Computed values

PBE+D3(BJ) gives In6Te2Se3S in Cm, no. 8 an energy of formation of -0.41 eV/atom.
PBEsol predicts that V2FePd in P4/mmm, no. 123 (remark: doubtful: it includes the strain energy of another functional's geometry) has an energy of formation of -0.18 eV/atom.